Simulation summary

| Crystal | Space group | System | Method | Remark | Result |
|---|---|---|---|---|---|
| gas-phase abstraction Ir(MeCp)(cod) + H → Ir(cyclo[CH2CH2CHCHCH2CHCHCH])(MeCp) + H2 | - | cod: 1,5-cyclooctadiene | r²SCAN-D4//ωB97X-D3(BJ) | the same calculation in ωB97M-V missed its lab check on activation energies | ΔH‡ (298 K, doublet path, vs. separated reactants) -17.0 kJ/mol |
| m-zirconium dioxide | - | Cl(O)-N(O), charge +3, at a 3-fold site of O, C1 symmetry | r2SCAN | - | N–O bond length at the defect 1.384 angstrom; net μ_spin 1 Bohr magnetons |
| β-silicon nitride | P6_3/m, No. 176 | P(Si)-V(N), charge -1, spin 1/2, on the N site with 3 Si at a mean 1.74 Å, about C1 symmetry | DD-PBE0 on HSE06 geometries | this charge is never the stable one | spin population summed over all N atoms 0.29 electrons; spin population summed over all P atoms 0.22 electrons; spin population summed over all Si atoms 0.49 electrons |
| bare (100)-oriented silicon surface with asymmetric dimers in a primitive (2×2) pattern | - | In atom (bonded to 2 Si of the surface) of reacted InCl3 (split into In (on Si) and 3 × Cl (on Si)), coverage 0.85 per nm² | r²SCAN+rVV10 | other products may be lower | shortest In–Si_surf bond distance 2.69 angstrom; longest In–Si bond length to the surface 2.70 angstrom; height above the topmost non-hydrogen atom of the adsorbate-free surface 1.4 angstrom |
| gas-phase reaction YCl2(NiPr2) → YCl2 + NiPr2 | - | - | r²SCAN-D4//PBE0-D3(BJ) | not checked against measurements | enthalpy of bond dissociation at 298 K 360.7 kJ/mol |
| Ir(111)-(2×2) with 0.25 ML of O in fcc sites | - | F atom (in F2S; bonded to S; one of 2 alike) of reacted SF4 (split into F2OS (with O from the slab, on Ir) and 2 × F (on Ir)), coverage 0.98 per nm² | r²SCAN+rVV10 | other products may be lower | bond distance R(F–S) 1.58 angstrom; height above the topmost non-hydrogen atom of the adsorbate-free surface 1.6 angstrom |
| the gas-phase dissociative ionization e⁻ + InH(NEtMe) → In(NEtMe)⁺ + H + 2 e⁻ | - | - | PBE0-D3(BJ)//ωB97X-D3(BJ) | not checked against measurements | 0 K thermochemical limit for the reaction 7.74 eV |
| elementary step N2H4* + F* → NH2NH* + HF* on Rh(111) | - | - | harmonic transition-state theory on rev-vdW-DF2 | this method missed its lab check on barriers; a lower minimum lies just before the saddle | 200 °C forward rate constant per site at unit coverages, log10(k/s⁻¹) 13.0; 300 °C forward rate constant per site at unit coverages, log10(k/s⁻¹) 12.9; 400 °C forward rate constant per site at unit coverages, log10(k/s⁻¹) 12.9 |
| conversion of H2O and Si(OH)(OSiH3)2(NHSiH3) to SiH3(OH) and Si(OH)2(OSiH3)(NHSiH3) in an aqueous medium | - | undissociated molecules at 1 mol/L in pure water, no explicit solvent | ωB97M-V/SMD//B3LYP-D4 | checked against only a few measurements | free energy of reaction ΔGr (T = 25 °C) 4.2 kJ/mol; reaction energy (electronic, no ZPE or thermal corrections) 21.9 kJ/mol |
| SiH4 adsorbed on an α-cristobalite SiO2(101) slab carrying 4.9 NH2 per nm² | - | coverage 0.61 per nm², intact | HSE06-D3//r²SCAN+rVV10 | not checked against measurements; the surface is metastable, as it has a lower form | adsorption energy (negative if bound) -0.29 eV |
| gas-phase electron-impact dissociative ionization GeI3 + e⁻ → I⁺ + GeI2 + 2e⁻ | - | - | PBE0-D3(BJ)//ωB97X-D3(BJ) | not checked against measurements | 0 K thermochemical limit for the reaction 11.57 eV |
| clean TiN (100) facet | - | reaction Mo(MeCp)(CO)2(NO) → Mo(MeCp)(CO)2* + NO* (Mo(MeCp)(CO)2(NO) = dicarbonyl(methylcyclopentadienyl)(nitrosyl)molybdenum), 1.16 nm² cell, gas at 10 Pa | transition-state theory on rev-vdW-DF2//r²SCAN+rVV10 | this method missed its lab check on sticking probabilities; a structure isn't fully relaxed; the product can fall back, so it assumes a further step that takes 1 s; with estimated vibrations | log10(r_net / s⁻¹) per site at 150 °C, competing reactions neglected -12.1; log10(r_net / s⁻¹) per site at 250 °C, competing reactions neglected -9.7; log10(r_net / s⁻¹) per site at 350 °C, competing reactions neglected -8.1; log10(r_net / s⁻¹) per site at 450 °C, competing reactions neglected -7.9 |
| fluorinated α-Al2O3(0001) with 10.2×10¹⁴ F/cm² | - | reaction AlI* + 2 F* → Al vacancy + AlF2I(g) at a top Al atom (originally bonded to 3 F and 3 O), in a rebuilt form of the surface, 1.37 nm² cell | HSE06-D3(BJ)//r²SCAN+rVV10 | not checked against measurements; the starting site has a lower form; the surface has many rebuilt forms, and lower ones may exist | E_des(etch product) 4.75 eV |
| the gas-phase reaction Ru(chd)(CO)2 + Si(CH3)(OSiH3)3 → Ru(Si(OSiH3)3)(CH3)(chd)(CO)2 | - | second reactant: a molecular model of a methyl; surface modeled: a low-k organosilicate; chd: 1,3-cyclohexadiene | ωB97X-D3(BJ) | - | Hirshfeld charge q_Ru in reactant 1 0.30 e; Si–C bond length (reacting bond, second reactant) 1.84 angstrom; Mayer bond order of the reacting Si-C bond in the second reactant 1.22; reaction-site Si charge in the second reactant from Hirshfeld population analysis 0.57 e |
| gaseous Zn(NEt2) | - | name: (diethylamido)zinc | ωB97M-V//ωB97X-D3(BJ) | - | N 2p component of the MO emptied upon vertical ionization 76 %; H 1s component of the MO emptied upon vertical ionization 18 %; RMS radius of the orbital vacated by vertical ionization 1.5 angstrom |
| SiC (polytype 3C, space group F-43m, dopant Ga, C-site dopant occupancy 3.12%, concentration 1.5×10²¹ cm⁻³) | - | periodic array of neutral dopants, at the undoped r2SCAN lattice, no spin-orbit coupling | LAK on r²SCAN geometries | not checked against measurements | M_tot per dopant 1 Bohr magnetons; on-site magnetic moment of gallium 0.25 Bohr magnetons; magnetization on the sites adjacent to Ga 0.16 Bohr magnetons |
| HfO2 in the tetragonal P42/nmc structure with Ca replacing 3.12% of the cations, charge-balanced by vacancies on 1.56% of the O sites | - | clamped to the polar phase's (001) plane at -3% biaxial strain, in its own lowest orientation, one quasi-random Hf31CaO63 cell | r²SCAN+rVV10 | - | effective coordination number of calcium 6.6; mean interatomic distance from Ca to its bonded neighbors 2.296 angstrom; effective coordination number of hafnium 6.5; mean interatomic distance from Hf to its bonded neighbors 2.117 angstrom; effective coordination number of oxygen 3.3; mean interatomic distance from O to its bonded neighbors 2.120 angstrom |
| amorphous In-Ga-Zn oxide (In:Ga:Zn = 5:1:6) | - | Zn atom (neighbours O at 1.94, 1.95, 1.97 and 2.23 Å; nearest metal Zn at 3.03 Å; 2.9 Å from the defect) at interstitial H (charge +1; as a hydroxyl; nearest metals Zn at 2.6 Å, Zn at 2.6 Å, In at 2.6 Å, Zn at 2.8 Å and Zn at 2.8 Å) | r²SCAN ΔSCF | not checked against measurements; a learned potential made the glass; includes a lasting rearrangement of the glass; without the cell's charged background, about 0.2 eV higher per unit of positive charge | Zn 2p core-level shift (CLS) from the mean Zn binding energy in the pristine film 0.12 eV |
| amorphous oxide of In and Ga in the atomic ratio 1:5 | - | O vacancy (charge +1; the missing O was bonded to 1 In and 2 Ga; nearest metals Ga at 1.9 Å, In at 2.2 Å, Ga at 2.4 Å, Ga at 3.4 Å and Ga at 3.7 Å) | HSE06 on r²SCAN geometries | not checked against measurements; a learned potential made the glass; this form is never the stable one in HSE06 | root-mean-square width of the entire electron spin resonance spectrum arising from indium, gallium and hydrogen hyperfine interactions 117.9 mT; overall ESR hyperfine broadening from In, Ga and H nuclei (standard deviation σ, single dominant nucleus excluded) 81.3 mT; unpaired-spin participation ratio relative to the cell size (about 180 atoms) 0.032 |
| Ru(0001)-(2×2) with 0.25 ML of O in hcp sites | - | C atom (in C10H9Ru; bonded to H, 2 C and Ru, and to Ru of the surface) of the adsorbed product of the step RuCp2 → C10H9Ru* + H* (RuCp2 dissociates at a C-H bond of a ring), coverage 0.99 per nm² | r²SCAN on r²SCAN+rVV10 geometries | the product may have lower forms | ground-state Bader charge of C -0.24 e; Bader charge of C with the core hole (hole charge included) -1.24 e; screening electrons gained by the adsorbate with the core hole (Bader count, which overstates charge transfer) 0.62 |
| the gas-phase dissociative electron attachment e⁻ + TaCl(OH) → TaCl⁻ + OH | - | - | r²SCAN-D4//ωB97X-D3(BJ) | not checked against measurements; includes a large, rough spin-orbit shift; a ground state's spin is unsure | 0 K thermochemical limit for the reaction 4.61 eV |
| Hf-doped wurtzite Al0.67Sc0.33N with Hf on 12.5% of cation sites and charge-compensating vacancies on 4.17% of cation sites | - | stress-free, one quasi-random Al24Sc16Hf6N48 cell | r²SCAN+rVV10 | - | effective coordination number of aluminum 3.9; mean interatomic distance from Al to its bonded neighbors 1.909 angstrom; effective coordination number of scandium 4.2; mean interatomic distance from Sc to its bonded neighbors 2.106 angstrom; effective coordination number of hafnium 4.4; mean interatomic distance from Hf to its bonded neighbors 2.083 angstrom |
| amorphous oxide of In and Ga in the atomic ratio 1:2 | - | O atom (neighbours Ga at 1.94 Å (which has 6 O), Ga at 1.98 Å (5 O), Ga at 2.12 Å (4 O), In at 2.20 Å (6 O); 3.1 Å from the defect) at an O vacancy (charge +1; the missing O was bonded to 2 In and 1 Ga; nearest metals Ga at 1.9 Å, In at 2.7 Å, Ga at 3.0 Å, Ga at 3.2 Å and In at 3.2 Å) | HSE06 on r²SCAN geometries | a learned potential made the glass; it may ionize in a larger cell; this form is never the stable one in HSE06 | s-like net spin within the atom's PAW radius 0.007 electrons; np↑ − np↓ within the atomic PAW sphere 0.050 electrons |
| amorphous In-Ga-Zn oxide (In:Ga:Zn = 1:1:2) | - | O atom (bonded to 1 Ga and 2 Zn; to 1 In, 1 Ga and 2 Zn without the defect; 2.49 Å from the defect) at an O vacancy (charge 0; the missing O was bonded to 1 In, 1 Ga and 2 Zn; nearest metals In at 1.5 Å, Zn at 2.2 Å, Zn at 2.3 Å, Ga at 2.7 Å and Zn at 3.5 Å) | r2SCAN | such values missed their lab check; a learned potential made the glass | ¹⁷O QCC (C_Q) 4.83 MHz; EFG tensor asymmetry 0.47 |